{"formula": "Ge1 Ni1 O6 Te1", "sg": "P-31c", "xc": "r2SCAN+U", "net spin moment [μ_B/atom]": 0.0}